* Ba3Ga2HfO8 (P-3m1), p-type carriers: HSE06 + spin-orbit coupling Seebeck coefficient at 600 K and a carrier concentration of 1e+18 cm⁻³ 786 uV/K, Seebeck coefficient at 600 K and a carrier concentration of 1e+19 cm⁻³ 588 uV/K, Seebeck coefficient at 600 K and a carrier concentration of 1e+20 cm⁻³ 389 uV/K, Seebeck coefficient at 600 K and a carrier concentration of 1e+21 cm⁻³ 192 uV/K